First-principles data

Ba₂S₄Ta in I4/mmm by r²SCAN+rVV10 (remark: metallic, and in good metals electrons carry most of the heat) -> bulk over shear modulus 2.00, longitudinal sound speed 4.70 km/s, transverse sound speed 2.57 km/s, mean sound speed 2.87 km/s, Debye temperature 289 K, minimum lattice thermal conductivity 0.63 W/(m K)
CuK₆O₈Si₂ in P1̄ by r2SCAN meta-GGA -> bulk over shear modulus 1.99, longitudinal sound speed 5.01 km/s, transverse sound speed 2.75 km/s, mean sound speed 3.07 km/s, Debye temperature 355 K, minimum lattice thermal conductivity 0.89 W/(m K)
C₂H₆ONCl in P2₁/m by r²SCAN+rVV10 -> bulk over shear modulus 2.70, longitudinal sound speed 4.20 km/s, transverse sound speed 2.09 km/s, mean sound speed 2.34 km/s, Debye temperature 327 K, minimum lattice thermal conductivity 1.0 W/(m K)
Y2TiIr3 in P63/mmc by r2SCAN meta-GGA (remark: metallic, and in good metals electrons carry most of the heat) -> bulk over shear modulus 2.88, longitudinal sound speed 4.57 km/s, transverse sound speed 2.23 km/s, mean sound speed 2.50 km/s, Debye temperature 283 K, minimum lattice thermal conductivity 0.72 W/(m K)
hexagonal Al₂O₄Sr in P6₃ by r2SCAN meta-GGA -> bulk over shear modulus 1.90, longitudinal sound speed 6.50 km/s, transverse sound speed 3.61 km/s, mean sound speed 4.02 km/s, Debye temperature 500 K, minimum lattice thermal conductivity 1.3 W/(m K)
BaInLa in P4/nmm by r2SCAN meta-GGA (remark: metallic, and in good metals electrons carry most of the heat) -> bulk over shear modulus 1.90, longitudinal sound speed 2.74 km/s, transverse sound speed 1.52 km/s, mean sound speed 1.69 km/s, Debye temperature 146 K, minimum lattice thermal conductivity 0.27 W/(m K)
GeIrSc₂ in P2₁/m by r2SCAN meta-GGA (remark: metallic, and in good metals electrons carry most of the heat) -> bulk over shear modulus 2.63, longitudinal sound speed 4.61 km/s, transverse sound speed 2.31 km/s, mean sound speed 2.59 km/s, Debye temperature 293 K, minimum lattice thermal conductivity 0.74 W/(m K)
Ti8C5O3 in R-3m by r2SCAN meta-GGA (remark: metallic, and in good metals electrons carry most of the heat) -> bulk over shear modulus 1.45, longitudinal sound speed 9.69 km/s, transverse sound speed 5.80 km/s, mean sound speed 6.42 km/s, Debye temperature 888 K, minimum lattice thermal conductivity 2.6 W/(m K)
Mn6RuRh in P4/mmm by r2SCAN meta-GGA (remark: metallic, and in good metals electrons carry most of the heat) -> bulk over shear modulus 1.70, longitudinal sound speed 5.30 km/s, transverse sound speed 3.04 km/s, mean sound speed 3.38 km/s, Debye temperature 417 K, minimum lattice thermal conductivity 1.1 W/(m K)
InMg₃Y₂ in Fmmm by r2SCAN meta-GGA (remark: metallic, and in good metals electrons carry most of the heat) -> bulk over shear modulus 1.39, longitudinal sound speed 4.94 km/s, transverse sound speed 2.99 km/s, mean sound speed 3.30 km/s, Debye temperature 333 K, minimum lattice thermal conductivity 0.69 W/(m K)
B₂CuMg₂Ni₅ in P4/mbm by r2SCAN meta-GGA (remark: metallic, and in good metals electrons carry most of the heat) -> bulk over shear modulus 2.36, longitudinal sound speed 6.26 km/s, transverse sound speed 3.26 km/s, mean sound speed 3.65 km/s, Debye temperature 493 K, minimum lattice thermal conductivity 1.5 W/(m K)
N₂NbO₂Ta in C2/m by r2SCAN meta-GGA -> bulk over shear modulus 2.91, longitudinal sound speed 6.85 km/s, transverse sound speed 3.33 km/s, mean sound speed 3.74 km/s, Debye temperature 468 K, minimum lattice thermal conductivity 1.3 W/(m K)